{"formula": "B-Nb2O5", "case": "silver substituting for niobium (Ag_Nb)", "xc": "DD-RSH-CAM", "remark": "a further charge may be stable", "highest thermodynamically stable charge state [e]": 6, "lowest stable charge state q [e]": -4}
{"formula": "molybdite (MoO3)", "case": "argon interstitial defect (Ar_i)", "xc": "DFT-HSE06", "remark": "a lower state may be missing; the carriers may be the host's own; a further charge may be stable; this method missed its lab check", "highest thermodynamically stable charge state [e]": 2}
{"formula": "BN", "sg": "F-43m, cubic", "case": "manganese interstitial defect (Mn_i)", "xc": "r2SCAN with HSE06 band edges", "remark": "a lower state may be missing", "highest thermodynamically stable charge state [e]": 2, "lowest stable charge state q [e]": -1}
{"formula": "CaF2", "sg": "Fm-3m, cubic", "case": "gold substituting for calcium (Au_Ca)", "xc": "DD-RSH-CAM", "remark": "a further charge may be stable; the carriers may be the host's own; a charge may not be stable; this method missed its lab check", "highest thermodynamically stable charge state [e]": 3}
{"formula": "luzonite Ga3AlAs4", "case": "lead substituting for gallium (Pb_Ga), an ordered alloy", "xc": "DFT-HSE06", "remark": "this method missed its lab check", "highest thermodynamically stable charge state [e]": 1}
{"formula": "GaP", "case": "cadmium substituting for gallium (Cd_Ga)", "xc": "DFT-HSE06", "remark": "not checked against measurements", "highest thermodynamically stable charge state [e]": 0.00, "lowest stable charge state q [e]": -1}
{"formula": "InAl3As4", "sg": "P-43m, cubic", "case": "germanium substituting for aluminum (Ge_Al), an ordered alloy", "xc": "DFT-HSE06", "remark": "this method missed its lab check", "highest thermodynamically stable charge state [e]": 1, "lowest stable charge state q [e]": -1}
{"formula": "Zn4SeS3", "sg": "P-43m, cubic", "case": "iron substituting for zinc (Fe_Zn), an ordered alloy", "xc": "DD-RSH-CAM", "remark": "this method missed its lab check", "highest thermodynamically stable charge state [e]": 1, "lowest stable charge state q [e]": 0.00}
{"formula": "cubic Sc2O3", "sg": "Ia-3, cubic", "case": "fluorine interstitial defect (F_i)", "xc": "DD-RSH-CAM", "remark": "a lower state may be missing; the guest may have taken a host atom's site; a further charge may be stable; this method missed its lab check", "highest thermodynamically stable charge state [e]": 2}
{"formula": "BiSbTe3", "sg": "P2/m, monoclinic", "case": "chlorine substituting for tellurium (Cl_Te), an ordered alloy, on the 1e site with 2 Sb + 4 Bi neighbours at a mean 3.23 Å", "xc": "DFT-HSE06", "remark": "a further charge may be stable; this method missed its lab check", "highest thermodynamically stable charge state [e]": 1, "lowest stable charge state q [e]": 0.00}
{"formula": "ZrSiO4", "sg": "I41/amd, tetragonal", "case": "manganese substituting for silicon (Mn_Si)", "xc": "DFT-HSE06", "remark": "a charge may not be stable; this method missed its lab check", "highest thermodynamically stable charge state [e]": 2}
{"formula": "cristobalite-like GeSe2", "sg": "I-42d, tetragonal", "case": "nickel interstitial defect (Ni_i)", "xc": "DD-RSH-CAM", "remark": "a lower state may be missing; a further charge may be stable; this method missed its lab check", "highest thermodynamically stable charge state [e]": 2, "lowest stable charge state q [e]": -1}